compound	symmetry	system	theory	result	lab value
ZrGeSi4N8	Pm	-	PBE	lowest ω_opt(Γ) (< 0 if imaginary) 77.49 cm⁻¹; average ε∞ 5.111; n_avg (long-wavelength limit, mean over directions) 2.261	-
ZrMg4N4	P-43m	-	PBE	lowest ω_opt(Γ) (< 0 if imaginary) 202.8 cm⁻¹	-
Ba2F3Cl	R3m	on the lattice of Sr2F3Cl	PBEsol	lowest ω_opt(Γ) (< 0 if imaginary) 48.85 cm⁻¹; average ε∞ 2.787; n_avg (long-wavelength limit, mean over directions) 1.669; birefringence (ne − no) 0.009	-
MgZn3S4	P3m1	-1.5% biaxial strain in the (0001) plane	r2SCAN+D3(BJ)	lowest ω_opt(Γ) (< 0 if imaginary) 51.24 cm⁻¹	-
tetragonal barium titanate	P4mm	+1% isotropic strain within the (001) plane	PBEsol	lowest ω_opt(Γ) (< 0 if imaginary) -191.6 cm⁻¹; average ε∞ 6.330; n_avg (long-wavelength limit, mean over directions) 2.516; birefringence (ne − no) -0.124	unstrained BaTiO3 (P4mm): electronic permittivity 5.76 (approximate, square of visible refractive index 2.4), refractive index 2.4 (average); unstrained BaTiO3 (tetragonal, P4mm): size of the birefringence 0.055 (single crystal, at 589 nm, 298 K, optically negative, nc < na)
MoW2	P-3m1	-1.5% isotropic strain within the (0001) plane	PET-MAD-S 1.6 (machine-learned potential)	lowest ω_opt(Γ) (< 0 if imaginary) 165.8 cm⁻¹	-
Mg3Cd2Se3Te2	R3m	-	MACE-MPA-0 (machine-learned potential)	lowest ω_opt(Γ) (< 0 if imaginary) 21.26 cm⁻¹	-
ZnCdMg2O4	P4/mmm	-1.5% isotropic strain within the (100) plane	MACE-MPA-0 (machine-learned potential)	lowest ω_opt(Γ) (< 0 if imaginary) 59.40 cm⁻¹	-